Calculated properties

When TmCrTeO6 [P-31c] is calculated with r²SCAN+U, the formation energy is -2.44 eV per atom. We ran DFT (r2SCAN) on Rh₂KSb₂ [#139] and found that its formation energy is -0.56 eV per atom. We ran DFT (PBEsol) on Rb2NaYbF6 [Fm-3m] and found that its formation energy is -3.13 eV per atom. We ran DFT (r2SCAN) on LuLi₃O₃ [#221] and found that its formation energy is -2.54 eV per atom. When rhombohedral perovskite TiHgO₃ [#161] is calculated with DFT (r2SCAN), the formation energy is -2.09 eV per atom. We ran DFT (r2SCAN) on LiLuGe2O6 [P-31c] and found that its formation energy is -2.43 eV per atom. When Fe₅La₃O₁₂ [#146] is calculated with DFT (r2SCAN), the formation energy is -2.44 eV per atom. We ran DFT (r2SCAN) on RbIrF7 [R3] and found that its formation energy is -1.90 eV per atom.